C₂H₂ adsorbed on hydroxylated α-cristobalite SiO₂(101) with 4.9 single Si–OH groups per nm², coverage 0.61 per nm², intact; rev-vdW-DF2//r2SCAN+rVV10 (remark: the same calculation in r2SCAN+rVV10 missed its lab check; at best metastable, as a reacted form is lower in r2SCAN+rVV10); E_slab+ads − E_slab − E_ads,free -0.31 eV